A surface O atom (bonded to 3 Ru, and to Nb of the adsorbate; 0.1 Å above the adsorbate-free surface's top heavy atom) beside intact adsorbed NbCl5 on Ru(0001) surface with a 1/4 ML p(2×2) oxygen adlayer in hcp hollow sites (coverage 0.99 per nm²) was studied in r2SCAN+rVV10, where its shortest O–Ru bond length equals 2.03 Å, its longest O-Ru bond distance equals 2.07 Å and its interatomic distance of the O-Nb bond (substrate to adsorbate) equals 2.04 Å.